Computed values

compound	space group	theory	result	experiment
Ca3HgSn2As2Se2	P-3m1	r2SCAN+rVV10	density 5.32 g/cm³; cohesive energy 3.80 eV/atom	-
ScZn intermetallic	Pm-3m	r²SCAN	density 4.95 g/cm³; energy above competing phases 43 meV/atom; cohesive energy 3.11 eV/atom; states at Fermi level 0.76 per eV per atom	-
Au5Al12Si	C2/m	r²SCAN	density 6.86 g/cm³; energy above competing phases -3 meV/atom; cohesive energy 4.01 eV/atom; states at Fermi level 0.19 per eV per atom	-
Ca2O(O2)	P2/c	r2SCAN+rVV10	density 3.18 g/cm³; energy above competing phases 112 meV/atom; cohesive energy 5.13 eV/atom	-
Lu4HfGe3O14	R-3m	r²SCAN	density 8.88 g/cm³; energy above competing phases 28 meV/atom; cohesive energy 6.47 eV/atom	-
Ag3TaO4	C2/c	r²SCAN	density 8.49 g/cm³; energy above competing phases 40 meV/atom; cohesive energy 4.90 eV/atom	-
nickel gallium telluride Ni3GaTe2	P6_3/mmc	r²SCAN	density 7.89 g/cm³; energy above competing phases 14 meV/atom; cohesive energy 3.85 eV/atom; states at Fermi level 0.64 per eV per atom	-
kesterite AgCuZnSnSe4	-	r2SCAN+rVV10	density 5.74 g/cm³; energy above competing phases 21 meV/atom; cohesive energy 3.33 eV/atom	-
AcBO3	Pnma	r²SCAN	density 7.01 g/cm³; energy above competing phases -145 meV/atom; cohesive energy 7.01 eV/atom	-
In2SeS2	R-3m	r2SCAN+rVV10	density 5.31 g/cm³; energy above competing phases 32 meV/atom; cohesive energy 3.54 eV/atom	-
HgTiTe2	P63/mmc	r²SCAN	density 7.04 g/cm³; cohesive energy 3.02 eV/atom; states at Fermi level 0.31 per eV per atom	-
uranium zirconium phosphide U2Zr6P9	P-31m	r²SCAN	density 6.19 g/cm³; energy above competing phases 51 meV/atom; cohesive energy 5.84 eV/atom; states at Fermi level 0.57 per eV per atom	-
Ta4Os intermetallic	I4/m	r²SCAN	density 17.78 g/cm³; energy above competing phases 21 meV/atom; cohesive energy 8.27 eV/atom; states at Fermi level 0.54 per eV per atom	-
half-Heusler TaIrGe	-	r²SCAN	density 13.82 g/cm³; energy above competing phases -194 meV/atom; cohesive energy 6.99 eV/atom	-
palladium telluride Pd3Te	Cmcm	r²SCAN	density 10.65 g/cm³; energy above competing phases 85 meV/atom; cohesive energy 3.83 eV/atom; states at Fermi level 0.41 per eV per atom	-
MnAl2O4 spinel	Fd-3m	r2SCAN+U+rVV10	density 4.18 g/cm³; energy above competing phases -27 meV/atom	density = 4.12 g/cm³ (spinel, powder, 293 K, pycnometry)
lutetium scandium rhenium nitride Lu2Sc4ReN8	C2/m	r²SCAN	density 7.47 g/cm³; energy above competing phases 97 meV/atom; cohesive energy 6.34 eV/atom; states at Fermi level 0.25 per eV per atom	-
Be2BPN4	C222_1	r²SCAN	density 3.20 g/cm³; energy above competing phases 85 meV/atom; cohesive energy 5.66 eV/atom	-
Li4Ba6Mg2NF17	P4/mmm	r²SCAN	density 5.20 g/cm³; energy above competing phases 43 meV/atom; cohesive energy 4.98 eV/atom	-
NbTe2Se2	C2/c	r2SCAN+rVV10	density 5.98 g/cm³; energy above competing phases 117 meV/atom; cohesive energy 3.90 eV/atom; states at Fermi level 0.28 per eV per atom	-
BSF	P3c1	optB86b-vdW	density 2.40 g/cm³; energy above competing phases 7 meV/atom	-
ZnS	R3m	r²SCAN	density 4.13 g/cm³; energy above competing phases -599 meV/atom; cohesive energy 3.19 eV/atom	ZnS (hexagonal, P63mc): density = 4.087 g/cm³ (298 K); ZnS (zinc blende, F-43m): cohesive energy = 609 kJ/mol
AgC4N3	Ima2	r2SCAN+rVV10	density 2.77 g/cm³; energy above competing phases 523 meV/atom; cohesive energy 5.54 eV/atom	-
K2Cu7Sn2O12	C2/m	r2SCAN+U+rVV10	density 4.87 g/cm³; energy above competing phases 94 meV/atom	-